ScTi3Co8 intermetallic (R3m, rhombohedral) by PBEsol -> cell volume per atom 12.0 Å³/atom
Sr2AuAl intermetallic (Amm2, orthorhombic) by MACE-MPA-0 (machine-learned potential) -> cell volume per atom 31.9 Å³/atom
InGa3Al2As2Sb4 (P1, triclinic), +1% uniaxial deformation along [010] by PBEsol -> cell volume per atom 27.7 Å³/atom
tin nickel fluoride (Sn2NiF6) (P-3, trigonal), FM spin arrangement by rVV10 -> cell volume per atom 13.7 Å³/atom